Simulation summary

rev-vdW-DF2//r2SCAN+rVV10 predicts that the reaction Cl* + H* → HCl(g) (recombinative desorption) at the two atoms of one dimer (Si-Cl and Si-H) on Si(001)-(2×1) with H on the surrounding sites and one subsurface As atom right under the reaction site (2.36 nm² slab cell) (remark: r2SCAN+rVV10 missed its lab check on barriers; its electronic state is in doubt) has an overall activation energy, largest rise from any state to a later one, with desorption included of 2.02 eV.
r2SCAN + defect scattering theory gives a Ta vacancy (VTa) in tetragonal ditantalum silicide [No. 140] (remark: not checked against measurements; spin-orbit coupling would change it) a Tr(Δρ_0)/(3c) (c → 0) of 58.2 μΩ cm per at.%, a dilute-limit defect resistivity per at.% for current along a of 66.0 μΩ cm per at.% and a specific residual resistivity along the c axis (dilute limit) of 42.6 μΩ cm per at.%.
transition-state theory on ωB97M-V//r2SCAN+rVV10 predicts that the reaction O-H* + MoO2Cl2 → O-MoO2Cl* + HCl at a full inhibitor layer of butyltrihydroxysilane (bound by Si(nBu)(OH)3 + H* → SiC4H11O2* + H2O; 2.8 per nm²) on a-SiO2 (4.1 OH/nm²) (1.45 nm² periodic slab, gas held at 10 Pa) (remark: not checked against measurements; an unconfirmed saddle; one patch of a glass that a learned potential made; the separated products may be too high; the slab has a lower form; with estimated vibrations) has a log10 of the site-normalized net reaction rate in s⁻¹ at 250 °C, with competing channels neglected of -3.5, a log10 of the site-normalized net reaction rate in s⁻¹ at 400 °C, with competing channels neglected of -2.9 and a log10 of the site-normalized net reaction rate in s⁻¹ at 550 °C, with competing channels neglected of -2.5.
r2SCAN on r2SCAN+rVV10 geometries gives a surface Y atom (bonded to 6 O; 1.0 Å below the surface's top heavy atom; one of 4 alike) of clean Y2O3(111) (bixbyite, space group Ia-3) a ground-state q_Bader(Y) of 2.19 e, a Bader charge on Y in the core-hole state, including the charge of the hole of 2.51 e and a difference between the highest and lowest initial-state Y 3d5/2 shifts of like atoms of 0.09 eV.
transition-state theory on rev-vdW-DF2//r2SCAN+rVV10 predicts that RuO4 adsorbed on a full inhibitor layer of 2,2,6,6-tetramethyl-3,5-heptanedione (enol) (bound by Hthd → C11H19O2* + ½ H2; 1.3 per nm²) on bare Cu(111) (1.48 nm² cell) (remark: not checked against measurements; the inhibitors move aside, over an unknown barrier; with estimated vibrations) has an activation energy of non-dissociative desorption at 250 °C (Arrhenius) of 2.98 eV, a log10 of the rate constant for non-dissociative desorption in s⁻¹ at 150 °C of -18.5, a log10 of the rate constant for non-dissociative desorption in s⁻¹ at 250 °C of -11.7 and a log10 of the rate constant for non-dissociative desorption in s⁻¹ at 350 °C of -7.1.
B2GP-PLYP-D3(BJ)//ωB97X-D3(BJ) predicts that the gas-phase dissociative electron attachment e⁻ + MoO(OMe)2 → Mo(OMe)2 + O⁻ (remark: not checked against measurements; a ground state's spin is unsure) has a thermochemical threshold at 0 K of 5.63 eV.
ωB97M-V//ωB97X-D3(BJ) predicts that the gas-phase dissociation TiCpBr⁻ → TiCp⁻ + Br (remark: not checked against measurements; a ground state's spin is unsure) has a dissociation energy D_0 of 4.85 eV.
PBEsol predicts that titanium at the coincidence interface of copper (111) with silicon-terminated 3C-SiC(111) (area per solute 0.72 nm², supercell with 13:9 surface cells, rotation angle 13.9°, in-plane strains in SiC of -1.4% and -1.4%) (remark: the same calculation in r2SCAN missed its lab check; an idealized interface, with no sites tried inside the SiC; the conductor would break within itself first) has a change in ideal work of separation per segregant atom, Rice-Wang thermodynamic model, segregant on the Cu fracture surface (negative if embrittling) of 0.71 eV.
ωB97M-V/SMD//B3LYP-D4 with 12 explicit outer waters gives [Cu(C6H4NO2)(H2O)] dissolved in water (T-shaped, singlet, ligand bound by 1 carboxyl O and 1 ring N; ligand, in any protonation state: picolinate) a net IAO charge on the outer-sphere waters of -0.08 e.
PBEsol (partly with r2SCAN force constants) + T-matrix and Boltzmann transport predicts that P on Ga's site in zinc-blende GaAs [F-43m] (charge +2, no free-carrier scattering, 1e20 defects/cm³) (remark: the same calculation in r2SCAN missed its lab check on dopants that give free carriers; the defect's scattering is probably a little low) has an average rate of phonon scattering by defects at 0.5 THz from bond-stiffness changes alone of 0.0044 ns⁻¹, an average rate of phonon scattering by defects at 1 THz from bond-stiffness changes alone of 0.083 ns⁻¹, an average rate of phonon scattering by defects at 1.5 THz from bond-stiffness changes alone of 1.9 ns⁻¹, an average rate of phonon scattering by defects at 2 THz from bond-stiffness changes alone of 27 ns⁻¹, an average rate of phonon scattering by defects at 3 THz from bond-stiffness changes alone of 41 ns⁻¹ and an average rate of phonon scattering by defects at 4 THz from bond-stiffness changes alone of 11 ns⁻¹.
transition-state theory on RPBE//r2SCAN+rVV10 predicts that the ligand transfer F* + SiCl4 → Cl* + SiFCl3, which hands Cl to a top Si atom (originally bonded to 3 N and 1 F) on Si3N4(0001) (beta phase) with surface concentrations of 6.0 × 10¹⁴ F/cm² and 6.0 × 10¹⁴ NH/cm² (lateral cell area of 1.50 nm²) (remark: r2SCAN+rVV10 missed its lab check on barriers) has a common logarithm of the reaction frequency per free site in s⁻¹ at 150 °C, gas supplied at 1 Torr of -37.6, a common logarithm of the reaction frequency per free site in s⁻¹ at 250 °C, gas supplied at 1 Torr of -30.2 and a common logarithm of the reaction frequency per free site in s⁻¹ at 350 °C, gas supplied at 1 Torr of -25.2.
ωB97M-V//ωB97X-D3(BJ) gives the gas-phase dissociative ionization e⁻ + HNEtMe → CH3NHCHCH3 + H⁺ + 2 e⁻ (parent molecule: ethylmethylamine) a thermochemical threshold at 0 K of 17.27 eV.
r2SCAN+rVV10//rev-vdW-DF2 predicts that the reaction MoCl4(g) + CH3OH(g) → Mo(s) + CO(g) + 4 HCl(g) (remark: this method missed its lab check, putting depositions too far uphill) has a ZPE-uncorrected reaction energy (electronic energies only) of 2.62 eV, a ΔG at 200 °C with each gas at 1 bar of 0.43 eV, a ΔG at 300 °C with each gas at 1 bar of 0.06 eV and a ΔG at 400 °C with each gas at 1 bar of -0.31 eV.
HSE06-D3//r2SCAN+rVV10 gives CpH adsorbed on hydroxylated α-Al2O3(0001), with 15.3 bridging OH per nm² (coverage 0.73 per nm², intact) (remark: not checked against measurements) an electronic adsorption energy ΔE_ads, exothermic negative of -0.59 eV.
r2SCAN+rVV10 predicts that a free-standing (010) film of 8 cation layers cut from polar orthorhombic (Pmn21) HfO2 (indexed on a 3.4 × 5.1 × 3.8 Å cell, bare) (remark: not checked against measurements) has an energy of the uncleaved crystal above the bulk monoclinic phase (space group P21/c) of 109.9 meV per cation.
harmonic transition-state theory on optB88-vdW//rev-vdW-DF2 gives SiN* dissociation to N* and Si* on the Ir(211) surface (remark: the same calculation in rev-vdW-DF2 missed its lab check on barriers) a log10 of the forward rate constant in s⁻¹ at 200 °C of 5.3, a log10 of the forward rate constant in s⁻¹ at 300 °C of 6.7, a log10 of the forward rate constant in s⁻¹ at 400 °C of 7.7 and a base-10 logarithm of the per-site reverse rate constant in s⁻¹ at 300 °C and unit coverages of 1.5.
r2SCAN+rVV10 predicts that the reaction Si-N + NH3 → Si-NH2 + H-N of one molecule with one Si-N bond in Si2N2O (amorphous) (mean value for 3 representative bonds) (remark: barely checked against measurements; a learned potential made the glass; probably about 0.2 eV too low, to judge by coupled cluster on molecules; at some sites the attacked bond doesn't fully break; at some sites a higher saddle may lie on the way; at some sites it includes the molecule's move from another atom, where it may react more easily) has an E_TS − E(lowest state of the molecule beside the bond) of 1.99 eV.
RPBE//r2SCAN+rVV10 gives the reaction OH(surface) + 1/2 Cl2(g) → Cl(surface) + 1/2 O2(g) + 1/2 H2(g) on hydroxylated rutile SnO2(110), with 4.7 terminal OH and 4.7 bridging OH per nm², after replacing 0.8 OH per nm² by Cl (lateral cell area of 1.29 nm²) (remark: not checked against measurements; sensitive to the slab's thickness) a mean ΔE_rxn from zero up to this coverage of 1.16 eV.
HISS gives the nitrogen-on-oxygen substitutional defect in InGaZnO4 (amorphous) (O site originally coordinated by two Ga (1.89, 1.89 Å) and one In (2.20 Å), Fermi level at the CBM, referenced to ½N2 and ½O2) (remark: a learned potential made the glass; not checked against measurements, and a related check on crystals missed; one site in one model) a defect formation energy E^f[X^q] for q = +1 of 5.86 eV and a defect formation energy E^f[X^q] for q = -1 of 3.57 eV.
r²SCAN gives the Li–O complex (LiAl–ON) in aluminum nitride (charge-state-specific ground-state geometry) (remark: not checked against measurements) a transition level ε(0/-1) measured from the VBM of 0.80 eV, a dε(0/-1)/dP, referenced to the VBM of 0 meV/GPa and a pressure coefficient of the (0/-1) transition level relative to the conduction band, as depth below the CBM of 42 meV/GPa.
ωB97M-V//r2SCAN+rVV10 predicts that Ru(EtCp)2 adsorbed on fluorinated wurtzite ZnO(10-10), with 11.9 F per nm² (associative (non-dissociative) adsorption at 0.50 nm⁻²) (remark: not checked against measurements; the surface is metastable, as it has a lower form; a bond of the surface opens) has an electronic adsorption energy ΔE_ads, exothermic negative of -1.59 eV.
PBEsol + Landauer transport gives the (11-27)[1-100] symmetric tilt grain boundary in hcp Ru (remark: the same calculation in r2SCAN missed its lab check) an ASR (area-specific resistance) of 0.741 fΩ m², a mean reflection coefficient for electrons of 56.5 % and a ballistic Landauer conductance per unit area of 0.7625 ×10¹⁵ S/m².
harmonic transition-state theory on RPBE//rev-vdW-DF2 predicts that the reaction CH3O* → CH3* + O* on Si-terminated tetragonal WSi2(112) (remark: the surface itself rearranges) has a log10 of the forward rate constant in s⁻¹ at 200 °C of -7.9, a log10 of the forward rate constant in s⁻¹ at 300 °C of -4.1, a log10 of the forward rate constant in s⁻¹ at 400 °C of -1.4 and a base-10 logarithm of the per-site reverse rate constant in s⁻¹ at 300 °C and unit coverages of -11.9.
LDA gives a parallel bilayer of WSi2N4 sliding from AbBcBbA BcCaCcB to AbBcBbA CaAbAaC stacking (sites lettered from the bottom, anions in capitals) (remark: the same calculation in r2SCAN+rVV10 missed its lab check) a width of a shear domain wall in the Frenkel–Kontorova model of 8.01 nm.